{"compound": "Sr2HfS4", "space_group": "Pbam", "method": "r2SCAN+rVV10 shifted to the HSE06 gap", "computed onset above band gap [eV]": 0.47, "onset of direct absorption at 10 per μm [eV]": 3.87, "direct absorption at 589 nm [per μm]": 0.00, "efficiency of an ideal solar cell 0.5 μm thick by direct absorption [%]": 5.4}
{"compound": "ordered In2.5Ga0.5Sn2", "space_group": "P4/mmm, No. 123", "method": "r2SCAN", "states at the Fermi level [per eV per atom]": 0.50}